Calculated properties

crystal & space group & case & theory & lowest optical phonon at the zone centre (negative if imaginary) [cm⁻¹] \\
\hline
C38H40Cl6N6O2S2 & P-1 & at 1 GPa & r2SCAN+D3(BJ) & 34.71 \\
quaternary Heusler CrFeCoGe & F-43m & - & DFT (LDA) & 233.7 \\